Within r2SCAN+rVV10, Hf on Sb's site in rhombohedral Sb2Te3 (R-3m) is found to have a Q_Bader(Hf), q = +1 of 1.81 e.

Within r2SCAN+rVV10, a top Hf atom (originally bonded to already come out onto the surface, 6.3 Å from its site, and has 6 F) carrying 3 CH3COO (the surface has 3 F fewer) on fluorinated monoclinic HfO2(-111), with 18.3 F per nm² (in a rebuilt form of the surface, 1.31 nm² cell) (remark: includes a rearrangement of the surface; the surface has many rebuilt forms, and lower ones may exist; the surface is metastable, as it has a lower form) is found to have a q_Bader(Hf) of 2.85 e, a net Bader charge of all ligands of -1.91 e, a Δz(Hf), outward positive of -0.04 Å, a d_min(Hf–surface) of 2.05 Å and a no. of Hf-surface bonds left of 2.

A top Hf atom (originally bonded to 6 O) carrying 2 CH3COO (the surface has 2 H on its O atoms) on bare m-HfO2(-111) surface (1.31 nm² cell) was studied in r2SCAN+rVV10 (remark: a state may be metastable), where its q_Bader(Hf) equals 2.75 e, its net Bader charge of all ligands equals -1.48 e, its Δz(Hf), outward positive equals -0.01 Å, its d_min(Hf–surface) equals 2.05 Å and its no. of Hf-surface bonds left equals 5.

Hf_Ge in alpha-GeSe was studied in r2SCAN+rVV10, where its Q_Bader(Hf), q = +2 equals 2.00 e and its Q_Bader(Hf), q = +1 equals 1.83 e.